We ran PBEsol ΔSCF on r2SCAN+rVV10 geometries on a C atom (in C6H15HfO3; bonded to 3 H and C; one of 4 alike) of the adsorbed product of the step O-Hf(OiPr)3* + H2O → O-Hf(OH)(OiPr)2* + iPrOH (earlier: Hf(OiPr)4 monomer binds at O-H and loses OiPr as iPrOH) on low-cristobalite SiO2 (101) facet terminated by single silanols at 4.9/nm² (coverage 0.61 × 10¹⁴ cm⁻²) (remark: not checked against measurements; the product may have lower forms) and found that its core-level C 1s binding-energy shift (relative to C bonded to 3 H and C in gaseous Hf(OiPr)4) is -0.17 eV.